1. D022 VNi3: MS2 lattice parameter along the a axis 3.483 angstrom, c 7.115 angstrom; vs experiment: a = 3.542, c = 7.173 Å (D022)
2. potassium hexaboride (KB6) [Pm-3m, cubic]: BEEF-vdW lattice parameter along the a axis 4.228 angstrom; vs experiment: a = 4.233 Å (cubic)